Crystal & Symmetry & Theory & net magnetic moment μ [Bohr magnetons per atom] \\
\hline
Fe$_{4}$RhPd & F$\bar{4}$3m, no. 216 & r2SCAN meta-GGA & 2.04 \\